Calculated properties

| crystal | space group | case | lab value | functional | remark | result |
|---|---|---|---|---|---|---|
| ordered Ga0.5Al0.5Sb | R3m, no. 160 | - | - | DFT (PBEsol) | - | mean atomic volume 29 Å³/atom |
| Ge3Si3N8 | P-6 | +1.5% uniaxial strain along [1-100] | - | hybrid DFT (HSE06) | - | computed smallest direct gap 4.577 eV |
| PtNi3 | P2/m, no. 10 | - | Ni0.75Pt0.25 (alloy): saturation moment per atom 0.44 μB | LAK | - | net magnetization 0.7 Bohr magnetons per atom |
| Ta6WC7 | C2/m, no. 12 | - | - | DFT-LDA | - | enthalpy of formation -0.6 eV per atom |
| Mg6SeTe5 | P-3m1 | - | - | PET-MAD-S 1.6 (machine-learned potential) | - | C44 34.08 GPa; Voigt-Reuss-Hill Poisson ratio ν_VRH 0.226; longitudinal wave velocity of the polycrystalline aggregate 4.411 km/s; polycrystalline transverse sound velocity 2.624 km/s; θD from the mean sound velocity 294.6 K |
| ordered Sn0.5Si0.5O2 | Cc, no. 9 | -1% [100] uniaxial strain | - | DFT (r2SCAN) | - | effective mass of electrons 0.75 m_0 |
| ordered MoS0.25Se1.75 | Pm, no. 6 | -2.4% [100] uniaxial strain | - | GFN1-xTB (tight binding) | doubtful: it relaxed to a cell whose proportions differ from the given one's by over 8% | mean atomic volume 20 Å³/atom |
| ordered InP0.625Sb0.375 | Pm, no. 6 | - | - | DFT (PBE) | - | enthalpy of formation -0.1 eV per atom |
| CdTe (cadmium telluride) | - | under +1.5% shear between [110] and [001] | unstrained CdTe (F-43m): band gap 1.5 eV (bulk) | DFT-LDA | - | computed electronic band gap 0.6 eV |
| Ge2Sc2Te5 | P-3m1, no. 164 | P-3m1-ordered, unlike-pair fraction 14% | - | PET-OMat-S (machine-learned potential) | doubtful: it includes the strain energy of another functional's geometry | energy per atom referenced to the P-3m1-ordered phase with 29% unlike pairs -27.37 meV/atom |
| CsCl-type TiRu | - | biaxially strained by -1.6% in the (001) plane | - | DFT (PBEsol) | - | density of states within about 0.2 eV of the Fermi energy 0.258 states/eV per atom; average vF 7.148 10⁵ m/s |
| YSc6InN8 | C2/m, no. 12 | - | - | PET-OMat-S (machine-learned potential) | - | Voigt–Reuss–Hill shear modulus 130.9 GPa; Young's modulus (Voigt–Reuss–Hill average) 317.3 GPa |
| CdGeSi2O7 | C2, no. 5 | - | - | MACE-MPA-0 (machine-learned potential) | - | enthalpy of formation -2.3 eV per atom |
| ScGaAl4N6 | Cm | - | - | DFT (PBEsol) | - | mean atomic volume 11 Å³/atom |
| LiCuB2C2 | Imm2, no. 44 | +1.6% [001] uniaxial strain | - | PET-OMAD-S (machine-learned potential) | - | mean atomic volume 8 Å³/atom |
| MAX-phase Ta2GaC | - | +0.5% [0001] uniaxial strain | - | PET-MAD-S 1.6 (machine-learned potential) | - | strain energy per atom 0.246 meV/atom; uniaxial stress (+ tensile, − compressive) 1.097 GPa |
| HfSe2 | - | sheet, -0.8% biaxial strain in its plane | - | DFT (PBE) | - | lowest zone-center optical phonon frequency (negative if imaginary) 89.78 1/cm |
| SnCO4 | C2/m, no. 12 | - | - | DFT (PBE) | doubtful | harmonic mean of the directional hole effective masses 2.277 m_0 |
| IrAl2 | I4/mmm, no. 139 | - | - | DFT (PBEsol) | - | mean atomic volume 14 Å³/atom |
| TmMnB4 | Pbam | - | - | DFT (PBE) | 4f levels left out | computed gap between occupied and unoccupied bands at the sampled k-points (may overestimate the band gap, reported as 0 below 0.1 eV) 0.00 eV |
| Mn (manganese) | P4_132, no. 213 | - | - | rSCAN | - | density of states within about 0.4 eV of the Fermi energy 1.422 states/eV per atom |
| Mg3SeTe2 | P6_3mc, no. 186 | - | - | DFT (PBE) | - | ε(0) 8 |
| Ba2AlTaO6 (barium aluminum tantalate) | Fm-3m, no. 225 | starting from the C2/m structure | - | DFT (PBEsol) | - | enthalpy of formation -3.1 eV per atom |
| Pb2SnTiO6 | P4/mmm, no. 123 | - | - | DFT (PBE) | - | harmonic mean of the directional hole effective masses 0.469 m_0 |